Calculated properties

Hf2AlN MAX phase (P63/mmc, #194)
functional: DFT-HSE06
atomic volume: 16 Å3/atom